crystal, symmetry, method, remark, formation energy referenced to the P4mm phases of Hf3TiPd2 and Hf3ZrPd2 [meV/atom]
Hf6ZrTiPd4, I4mm, SCAN, doubtful: it includes the strain energy of another functional's geometry, 6.562